Simulation summary

Q: What does GW (G0W0 from r²SCAN) give for the Hg_{Cd} defect (site 4 of 4) in ordered Cd0.5Zn0.5S0.125Se0.875 (#6) (sublattice concentration 1/8)?
A: The computed largest energy gap near the Fermi level is 1.566 eV and the computed highest occupied to lowest unoccupied eigenvalue gap is 1.566 eV.